[HSE06 hybrid DFT] 4H-SiC (P6_3mc, hexagonal), vanadium-on-Si substitution adjacent to a C self-interstitial, 4H polytype, charge 0, spin 1/2, on the quasi-cubic site of Si, about Cs symmetry, nucleus: Si with 4 C at 1.86 to 1.90 Å, 3.11 Å from the atom with the most spin, mean of 2 alike (remark: the isotropic part lacks core polarization): isotropic ²⁹Si hyperfine parameter A_iso = -24.6 MHz, anisotropic HF interaction constant b for ²⁹Si (defined by A∥ = a + 2b) = -1.51 MHz
[HSE06 hybrid DFT] Si, Ca_i defect, charge 0, spin 1, about C3v symmetry, nucleus: Si with 4 Si at 2.34 to 2.49 Å and 1 Ca at 2.82 Å, 2.82 Å from the atom with the most spin, mean of 3 alike (remark: probably depends on the cell's size; the isotropic part lacks core polarization): isotropic ²⁹Si hyperfine parameter A_iso = 2.15 MHz, anisotropic HF interaction constant b for ²⁹Si (defined by A∥ = a + 2b) = -0.90 MHz